{"compound": "low-density a-InGaZnO4 (ρ = 4.75 g/cm³)", "system": "H atom (neighbours Ga at 1.63 Å (which has 3 O), Zn at 1.74 Å (3 O); nearest O at 2.71 and 2.77 Å) at an O vacancy holding one H (charge 0; as H on metal; the missing O was bonded to 2 Ga and 1 Zn; nearest metals Zn at 1.7 Å, Ga at 1.7 Å, Ga at 2.7 Å, Ga at 3.6 Å and In at 3.8 Å)", "method": "r²SCAN", "remark": "a learned potential made the glass; it may ionize in a larger cell; this form is never the stable one in HSE06", "s-orbital spin population in the atom's PAW sphere [electrons]": 0.003}